Simulation summary

- W4CoSi (I422), (101) surface: r2SCAN γ_surf 3.2 J/m2
- (100) C15 Ni2Lu surface, NSP calculation: r2SCAN γ_surf 1.9 J/m2
- hexagonal ReB2 (P63/mmc), (11-20) surface: PBE γ_surf 3.7 J/m2
- YIr2B2C (I4/mmm), (112) surface: r2SCAN γ_surf 1.7 J/m2
- (11-20) omega-phase Ti surface: r2SCAN γ_surf 2.3 J/m2; vs expt.: Ti (phase not stated): mean surface energy = 1.7 J/m² (high temperature, printed temperature unit doubtful)
- (110) ZnTi3 surface (Pm-3m): r2SCAN γ_surf 2.2 J/m2
- (110) BeRu2Nb surface (Fm-3m): r2SCAN γ_surf 2.5 J/m2
- YPt2Sn (Fm-3m), (110) surface: r2SCAN γ_surf 0.9 J/m2